crystal; space group; functional; bulk modulus K [GPa]
Ta₂W₃C₅; Amm2, #38; MACE-MPA-0 (machine-learned potential); 411
Nb₃S₂; I4/mmm, #139; HSE06+D3(BJ); 164
Sr₂BiCl; R3̄m, #166; AM05; 25
AlPS4; I-4; DFT (LDA); 31